Formula, Symmetry, Method, Debye average elastic wave velocity (v_m) [km s⁻¹], Fastest elastic wave speed in any crystal direction [km s⁻¹], Minimum sound velocity over all directions [km s⁻¹], Polycrystalline acoustic impedance [MRayl], Minimum lattice thermal conductivity at 300 K (Cahill model) [W/mK]
calcium gadolinium gold oxide (Ca₈Gd₁₅AuO₃₂), C2/m, DFT (r2SCAN), 2.90, 5.56, 2.18, 31.9, 0.81
silver zinc tantalum oxide (AgZn₇Ta₁₆O₄₈), C2/m, DFT (r2SCAN), 3.49, 6.77, 2.33, 51.4, 1.14